DFT results

Within r²SCAN+rVV10, WAl₈ (I4/mmm) (biaxial ε_∥ = +1%, (001) plane) is found to have a density of states within about 0.2 eV of the Fermi level of 0.452 states/eV per atom, an energy relative to the unstrained cell of 1.692 meV/atom and a mean in-plane stress, positive in tension of 1.698 GPa.